Simulation summary

Formula, Space group, lab value, Functional, Lattice constant a [Å], Lattice constant c [Å]
trigonal MgBr₂, P3̄m1, a = 3.815 Å (CdI2 type), vdW-DF2, 3.954, 6.388